Simulation summary

WSeS, 2D slab / PBEsol (remark: doubtful) / conduction band minimum below the vacuum level: 3.6 eV
PbZnTe2, 2D slab / PBE0@PBE / conduction band minimum below the vacuum level: 3.8 eV
ordered Mo0.5W0.5S2, 2D slab / PBEsol / conduction band minimum below the vacuum level: 4.0 eV
GaSe, 2D slab / MS2 / conduction band minimum below the vacuum level: 3.5 eV
In3GaTe4, sheet, -3% biaxial strain in its plane / PBE+D3(BJ) (remark: doubtful) / conduction band minimum below the vacuum level: 3.9 eV
InS, sheet, +1.6% uniaxial strain in its plane, at right angles to a shortest lattice vector, other dimensions held / PBEsol+D3(BJ) / conduction band minimum below the vacuum level: 4.7 eV
ZrMoS4, 2D slab, +2% in-plane biaxial strain / RPBE / conduction band minimum below the vacuum level: 6.1 eV
BiCl3, 2D slab, uniaxial strain εyy = -1.6%, y in-plane and ⊥ shortest lattice vector / revPBE / conduction band minimum below the vacuum level: 4.3 eV